Simulation summary

1. B2 ScAg: r2SCAN meta-GGA mean Bader basin volume V_Bader of Sc 12.1 Å3, mean Bader basin volume V_Bader of Ag 27.7 Å3
2. rhombohedral Ag2MnCl6 (R-3, No. 148): r2SCAN+U+rVV10 mean Bader basin volume V_Bader of Ag 19.8 Å3, mean Bader basin volume V_Bader of Mn 8.5 Å3, mean Bader basin volume V_Bader of Cl 24.5 Å3
3. orthorhombic PMW (Pb2MgWO6) (Pnma, No. 62): r2SCAN meta-GGA mean Bader basin volume V_Bader of Pb 19.8 Å3, mean Bader basin volume V_Bader of Mg 4.7 Å3, mean Bader basin volume V_Bader of W 8.6 Å3, mean Bader basin volume V_Bader of O 12.9 Å3
4. orthorhombic CsLa2CuTeSe3 (Cmcm, No. 63): r2SCAN+rVV10 mean Bader basin volume V_Bader of Cs 37.0 Å3, mean Bader basin volume V_Bader of La 22.4 Å3, mean Bader basin volume V_Bader of Cu 15.9 Å3, mean Bader basin volume V_Bader of Te 50.3 Å3, mean Bader basin volume V_Bader of Se 34.8 Å3
5. monoclinic C17H13CuN3O6 (C2, No. 5): r2SCAN+rVV10 mean Bader basin volume V_Bader of N 11.1 Å3, mean Bader basin volume V_Bader of H 5.1 Å3, mean Bader basin volume V_Bader of Cu 10.3 Å3, mean Bader basin volume V_Bader of C 9.4 Å3, mean Bader basin volume V_Bader of O 16.6 Å3
6. tetragonal La8GeAs5 (I-4, No. 82): r2SCAN+rVV10 mean Bader basin volume V_Bader of La 24.2 Å3, mean Bader basin volume V_Bader of Ge 33.5 Å3, mean Bader basin volume V_Bader of As 32.6 Å3
7. orthorhombic CsCeNiS3 (Cmcm, No. 63): r2SCAN+rVV10 mean Bader basin volume V_Bader of Cs 36.2 Å3, mean Bader basin volume V_Bader of Ce 18.4 Å3, mean Bader basin volume V_Bader of Ni 13.3 Å3, mean Bader basin volume V_Bader of S 29.9 Å3
8. orthorhombic KPdUSe3 (Cmcm, No. 63): r2SCAN+rVV10 mean Bader basin volume V_Bader of K 20.6 Å3, mean Bader basin volume V_Bader of Pd 20.3 Å3, mean Bader basin volume V_Bader of U 19.7 Å3, mean Bader basin volume V_Bader of Se 30.9 Å3
9. monoclinic C4H8AgNO3S2 (P2_1/c, No. 14): r2SCAN+rVV10 mean Bader basin volume V_Bader of Ag 21.0 Å3, mean Bader basin volume V_Bader of C 8.9 Å3, mean Bader basin volume V_Bader of O 15.8 Å3, mean Bader basin volume V_Bader of N 5.9 Å3, mean Bader basin volume V_Bader of H 6.1 Å3, mean Bader basin volume V_Bader of S 21.4 Å3
10. hexagonal Sc5Sb (P-62m, No. 189): r2SCAN meta-GGA mean Bader basin volume V_Bader of Sc 20.1 Å3, mean Bader basin volume V_Bader of Sb 39.3 Å3
11. orthorhombic Sr2Cu3Sn5 (Ibam, No. 72): r2SCAN meta-GGA mean Bader basin volume V_Bader of Sr 20.0 Å3, mean Bader basin volume V_Bader of Cu 18.6 Å3, mean Bader basin volume V_Bader of Sn 28.2 Å3
12. rhombohedral YMgNi17 (R3m, No. 160): r2SCAN meta-GGA mean Bader basin volume V_Bader of Y 13.7 Å3, mean Bader basin volume V_Bader of Mg 6.0 Å3, mean Bader basin volume V_Bader of Ni 12.3 Å3